Pt2Sr in Fd-3m, #227 by r²SCAN -> volume 20 Å³ per atom
Ag3KSe2 in C2/m, #12 by HSE -> calculated least direct gap 0.85 eV
V2MnO7 in P63/m, #176 by r2SCAN+U -> net moment 0.0 μB per atom
Ca3AsI3 in I4132, #214 by r2SCAN+rVV10 -> net moment 0.0 μB per atom
AgAuIn2Te4 in P-42m by r2SCAN+rVV10 -> volume 34 Å³ per atom
CuCl4 in P21/c, #14 by r2SCAN+rVV10 -> energy of formation -0.5 eV per atom
europium fluorobromide (EuBrF) in Pnma, #62 by r²SCAN -> energy of formation -3.2 eV per atom
ordered Ba0.5Ca0.5Cl2 in P21/c, #14 by r2SCAN+rVV10 -> volume 26 Å³ per atom
ZnKP in P63/mmc, #194 by r2SCAN+rVV10 -> bulk modulus 44 GPa
Mg7Y2S10 in P-1, #2 by GGA-PBE -> density 2.93 g/cm³, energy above competing phases 24 meV/atom, cohesive energy 4.20 eV/atom
RuUSb in P-62m, #189 by r²SCAN -> volume 21 Å³ per atom
zincblende indium phosphide by HSE -> calculated least direct gap 1.35 eV [lab value: band gap 1.34 eV (zinc blende, 300 K)]